Simulation summary

Within r²SCAN+rVV10, Nb on Mo's site beside C on S's site in free-standing monolayer 2H-MoS2 (remark: not checked against measurements) is found to have an E_b (positive means attraction) for neutral defects of 0.01 eV.